Calculated properties

- Au₂PSe (R3̄m): GGA-PBEsol ΔE_f 0.08 eV atom⁻¹
- Ca₂HfZrSb₄ (P2/m): GGA-PBEsol ΔE_f -0.79 eV atom⁻¹